DFT results

Task: estimate the r2SCAN+rVV10//rev-vdW-DF2 result for Ti(CH3CH(CH3)O)3 adsorbed on Si/Ti-terminated Ti5Si3(0001) (remark: the same calculation in rev-vdW-DF2 missed its lab check; run without spin, with rev-vdW-DF2's change with spin added; the program warned about an electronic state).
Answer: formation energy (against Ti(s), CH4(g), H2O(g) and H2(g)) -0.08 eV